Calculated properties

| compound | symmetry | theory | remark | E_f [eV per atom] |
|---|---|---|---|---|
| intermetallic ZrPd2Au | I4/mmm | r²SCAN | - | -0.8 |
| intermetallic AgLaSn | P4/nmm | rSCAN | doubtful: it includes the strain energy of another functional's geometry | -0.7 |
| YNiP2 | I-4m2 | r²SCAN | - | -1.2 |
| RbNaAg2Se2 | P-3m1 | PET-OMAD-S (machine-learned potential) | - | -0.6 |